a free-standing (001) film of 8 cation layers cut from polar orthorhombic (Pca21) HfO2, polar axis c, 1×2 cell, with 1 × (O²⁻ added on the positive face and O²⁻ taken off on the negative face) per 52 Å² cell by r2SCAN+rVV10 (remark: not checked against measurements) => effective CN in cation plane 7, counted from the surface toward which the polarization points 6.7, effective CN in cation plane 8, counted from the surface toward which the polarization points 5.2
substrate-free Hf0.5Zr0.5O2 film with a thickness of 8 cation layers, cut parallel to the (011) plane of the polar Pca21 crystal, polar c axis, layer-by-layer Hf/Zr ordering, 1 adsorbed H2O per face per 37 Å² surface unit cell by r2SCAN+rVV10 (remark: not checked against measurements; it may have no barrier to the lower form; only metastable) => effective CN in cation plane 7, counted from the surface toward which the polarization points 6.3, effective CN in cation plane 8, counted from the surface toward which the polarization points 5.7
substrate-free ZrO2 film with a thickness of 12 cation layers, cut parallel to the (001) plane of the polar Pca21 crystal, P along [001], double-sided H2O adsorption (2 per face) with 1 H⁺ removed at P+ and re-adsorbed at P−, all per 27 Å² cell by r2SCAN+rVV10 (remark: not checked against measurements) => effective CN in cation plane 7, counted from the surface toward which the polarization points 6.8, effective CN in cation plane 8, counted from the surface toward which the polarization points 6.8, effective CN in cation plane 9, counted from the surface toward which the polarization points 6.8, effective CN in cation plane 10, counted from the surface toward which the polarization points 6.8, effective CN in cation plane 11, counted from the surface toward which the polarization points 6.7, effective CN in cation plane 12, counted from the surface toward which the polarization points 6.7